We ran binary-encounter-Bethe (BEB) theory on Hartree-Fock orbitals with an ωB97M-V threshold on gaseous C2F5I (name: pentafluoroiodoethane) (remark: this method missed its lab check) and found that its total electron-impact ionization cross section at the peak is 11.5 Å².
We ran binary-encounter-Bethe (BEB) theory on G0W0 levels//ωB97X-D3(BJ) on gaseous ZrMe (name: methylzirconium) (remark: not checked against measurements; a ground state's spin is unsure) and found that its total electron-impact ionization cross section at the peak is 11.0 Å² and its E(σ_max) for electron-impact ionization is 52 eV.
We ran binary-encounter-Bethe (BEB) theory on G0W0 levels//ωB97X-D3(BJ) on gaseous GeCl2(SMe2) (name: dichloro(dimethyl sulfide)germanium) (remark: this method missed its lab check) and found that its total electron-impact ionization cross section at the peak is 21.2 Å².
When gaseous Nb(iPr)F4 (name: tetrafluoro(isopropyl)niobium) is calculated with binary-encounter-Bethe (BEB) theory on G0W0 levels//ωB97X-D3(BJ) (remark: not checked against measurements), the total electron-impact ionization cross section at the peak is 16.9 Å² and the E(σ_max) for electron-impact ionization is 94 eV.
We ran binary-encounter-Bethe (BEB) theory on G0W0 levels//ωB97X-D3(BJ) on gaseous VH3 (name: vanadium trihydride) (remark: not checked against measurements) and found that its total electron-impact ionization cross section at the peak is 5.75 Å² and its E(σ_max) for electron-impact ionization is 68 eV.
When gaseous TeCl(OiPr) (name: chloro(isopropoxo)tellurium) is calculated with binary-encounter-Bethe (BEB) theory on G0W0 levels//ωB97X-D3(BJ) (remark: this method missed its lab check), the total electron-impact ionization cross section at the peak is 19.0 Å².
When gaseous GeMe3(OCH2CF3) (name: trimethyl(2,2,2-trifluoroethoxy)germane) is calculated with binary-encounter-Bethe (BEB) theory on G0W0 levels//ωB97X-D3(BJ) (remark: this method missed its lab check), the total electron-impact ionization cross section at the peak is 21.4 Å².
We ran binary-encounter-Bethe (BEB) theory on G0W0 levels//ωB97X-D3(BJ) on gaseous PH2(NCO) (name: (isocyanato)phosphine) (remark: this method missed its lab check) and found that its total electron-impact ionization cross section at the peak is 8.74 Å².